Y$_{2}$AlInI$_{8}$ (P$\bar{1}$) by GW (G0W0@r2SCAN) → theoretical band gap E$_{g}$ 2.13 eV
Ta2SiP (P4mm) by rVV10 → volume 16.1 Å3/atom
Hf$_{2}$GaC (R$\bar{3}$m), cell parameters taken from Ti$_{2}$GaC by MS-PBEl → density of states N(E) averaged over approximately E$_{F}$ ± 0.2 eV 0.304 states/eV per atom, mean Fermi speed 5.962 10⁵ m/s
Cs2AlH5 (P4/mmm) by DFT (LDA) → theoretical band gap E$_{g}$ 2.05 eV
Cs2K3LiF6 (C2) by PET-MAD-S 1.6 (machine-learned potential) → lowest optical phonon frequency at Γ (imaginary shown as negative) -115.4 cm-1
Pb$_{2}$Zn$_{3}$Se$_{3}$Te$_{2}$ (R3m) by DFT-r2SCAN (remark: without LO-TO splitting) → highest phonon wavenumber at q = 0 (without LO–TO splitting) 201 cm-1
1T-tin diselenide, under uniaxial strain of +4.5% in the [11$\bar{2}$0] direction, other dimensions fixed by DFT (LDA) (remark: without LO-TO splitting) → highest phonon wavenumber at q = 0 (without LO–TO splitting) 235 cm-1
zinc-blende beryllium sulfide, (110) in-plane biaxial strain of +2% by mBEEF → strain energy per atom 7.723 meV/atom, half-trace of the in-plane stress tensor (compression negative) 4.344 GPa
Co$_{2}$NbSi$_{2}$ (I4/mmm) by r2SCAN+SOC → volume 12.6 Å3/atom
Mn$_{4}$STe$_{3}$ (R3m), cell parameters taken from Zn$_{4}$STe$_{3}$ by PBEsol+DMFT → theoretical band gap E$_{g}$ 2.06 eV
CsKHfF$_{6}$ (P312) by PET-MAD-S 1.6 (machine-learned potential) → lowest optical phonon frequency at Γ (imaginary shown as negative) 23.38 cm-1
magnesium metasilicate post-perovskite, under uniaxial strain of +2% in the [010] direction, other dimensions fixed by RS-DDH → theoretical band gap E$_{g}$ 8.03 eV [measured: unstrained MgSiO3 (enstatite, Pbca): band gap = 8.8 eV (300 K, normal-incidence specular reflectance)]
Mg$_{2}$Cd$_{5}$STe$_{6}$ (R3m) by DFT-PBEsol (remark: without LO-TO splitting) → highest phonon wavenumber at q = 0 (without LO–TO splitting) 355 cm-1
Pd$_{4}$Au (C2/m) by DFT-HSE06 → lowest optical phonon frequency at Γ (imaginary shown as negative) 42.79 cm-1
La$_{2}$AgAuIn$_{2}$Ga$_{4}$ (C2) by r2SCAN+SOC → density of states N(E) averaged over approximately E$_{F}$ ± 0.4 eV 0.300 states/eV per atom
Ge3SnSeTe3 (P4/mmm) by DFT-PBEsol → lowest optical phonon frequency at Γ (imaginary shown as negative) -101.7 cm-1
TiCr$_{5}$ (C2/m), (010) in-plane biaxial strain of -2.4% by DFT-PBEsol → density of states N(E) averaged over approximately E$_{F}$ ± 0.2 eV 0.647 states/eV per atom, strain energy per atom 15.39 meV/atom, half-trace of the in-plane stress tensor (compression negative) -8.942 GPa
rhombohedral NaRuF6 (R-3), (0001)-plane biaxial strain: -0.5% by DFT-HSE06 (remark: doubtful: it relaxed to a cell whose proportions differ from the given one's by over 8%) → net magnetic moment μ 0.38 μB per atom
Pt$_{3}$MoSe$_{2}$Te$_{6}$ (P3m1) by rVV10 → ΔE$_{f}$ -0.04 eV atom⁻¹
Fr$_{2}$NbSeCl$_{5}$ (I4mm), uniaxially strained by -3% along [001] by DFT-r2SCAN → volume 33.2 Å3/atom
Ga3AlPAs3 (Amm2) by DFT-PBEsol → volume 22.1 Å3/atom
CdZn$_{2}$Te$_{3}$ (Cc), (001) in-plane biaxial strain of +0.75% by DFT-r2SCAN → lattice parameter along the a axis 7.717 Å, unit-cell edge length b 13.40 Å, cell length c 7.617 Å, mass density 5.599 g/cc, ⟨d$_{NN}$⟩ 2.685 Å, shortest Te–neighbor distance in the first coordination shell 2.653 Å
fluorite-type Al$_{2}$Cu by DFT-HSE06 (remark: doubtful: it includes the strain energy of another functional's geometry) → ΔE$_{f}$ -0.17 eV atom⁻¹ [measured: Al2Cu (I4/mcm): formation enthalpy = -9.75 kcal/mol (298 K)]
tetragonal SnTiO$_{3}$ by DFT (LDA) → volume 12.3 Å3/atom